Computed values

crystal	case	theory	remark	IAO partial charge on Ge in the ground state [e]
coherent Si0.5Ge0.5/Si(001) heterostructure with Si0.5Ge0.5 strained to the substrate	Ge atom (bonded to 3 Si at 2.40 to 2.69 Å and 1 Ge at 2.45 Å; 3.5 Å from the defect's centre; 4.7 Å into the Si0.5Ge0.5 from the interface) at a Ge vacancy (charge -2; 2.1 Å into the Si0.5Ge0.5 from the interface) in a stack	HSE	one small model of the interface	-0.17